First-principles data

formula & method & remark & result \\
\hline
a-Ge13Te25Se62 (at.%) & r2SCAN+rVV10 & a learned potential made the glass & constant-volume specific heat (harmonic approximation, 500 K) 0.272 kJ/(kg K); constant-volume specific heat (harmonic approximation, 600 K) 0.273 kJ/(kg K) \\
a-(Ta2O5)0.7(La2O3)0.3 & r2SCAN+rVV10 & a learned potential made the glass & mass density 7.52 g cm⁻³ \\